compound & symmetry & case & method & remark & result \\
\hline
Ba2PbS3 & P-3m1 & - & r2SCAN+SOC & doubtful & hole effective mass (harmonic mean over directions) 0.950 m₀ \\
rhombohedral PtPbF6 & R-3 & - & r²SCAN & - & bulk modulus B_0 20 GPa \\
monoclinic ScBi2SbSe2Te4 & Pm & - & r2SCAN+D3(BJ) & - & hole effective mass (harmonic mean over directions) 1.234 m₀; max. Γ phonon freq. (computed cell) 225.0 cm^-1; mixing energy relative to ScSb3Se2Te4 and ScBi3Se2Te4 in the Pm structure 1.994 meV per atom \\
cubic Na3BiS4 & I-43m & - & GGA-PBEsol & - & lowest zone-center optical phonon frequency (negative if imaginary) 47.30 cm^-1; birefringence (n_e − n_o) 0.000 \\
trigonal ScAlN2 & P3m1 & -0.75% uniaxial strain along [11-20] & r²SCAN & - & average transverse strain 0.257 % \\
orthorhombic TiCo5 & Cmmm & - & GGA-PBEsol & - & magnetization M 0.88 μB/atom \\
orthorhombic Al2Ga3N4P & Imm2 & - & r2SCAN+SOC & - & heat of formation -0.79 eV/atom \\
orthorhombic RuMoCN & Amm2 & - & HSE06 & - & volume per atom 9.9 Å^3/atom \\
trigonal Ba3Au2Zn2As4 & P-3m1 & - & BLYP & - & second-order elastic constant C44 23.70 GPa; ν_H 0.271; longitudinal sound velocity v_l (polycrystalline) 3.502 km s⁻¹; v_t (polycrystal) 1.964 km s⁻¹; elastic-constant Debye temperature T_D 213.1 K \\
tetragonal Rb2SeCl4IBr & I4mm & -1.2% biaxial strain in the (110) plane & r²SCAN & - & unit-cell parameter a 7.482 angstrom; c-axis length 10.14 angstrom; mass density 3.501 g/cm³; average nearest-neighbor distance ⟨d_NN⟩ 2.750 angstrom; shortest Se–X distance (X in the first shell) 2.418 angstrom; longest Se–neighbour distance in the first coordination sphere 2.755 angstrom \\
rhombohedral LaFe2Si & R-3m & - & GGA-PBEsol & - & volume per atom 17.8 Å^3/atom \\
trigonal Pt7Ni2 & P-31m & +0.8% biaxial strain in the (11-20) plane & MEAM (force field) & - & volume per atom 14.3 Å^3/atom \\
monoclinic AlCo3Pt2 & P2/m & - & GGA-PBEsol & - & mass density 13.18 g/cm³; average nearest-neighbor distance ⟨d_NN⟩ 2.517 angstrom; unit-cell parameter a 4.462 angstrom; b lattice parameter 2.657 angstrom; c-axis length 6.314 angstrom; conventional unit-cell parameter β 90.45 degrees \\
rhombohedral BeCdZn2O4 & R3m & - & SevenNet-0 (machine-learned potential) & - & lowest zone-center optical phonon frequency (negative if imaginary) 43.59 cm^-1 \\
cubic CrMo & Fd-3m & on the lattice of VMo & r²SCAN & - & average nearest-neighbor distance ⟨d_NN⟩ 2.657 angstrom; mean distance between the chromium site and the 8 closest atoms 2.657 angstrom \\
rhombohedral KLiSe6At2 & R3 & - & GGA-PBEsol & - & lowest zone-center optical phonon frequency (negative if imaginary) -42.51 cm^-1 \\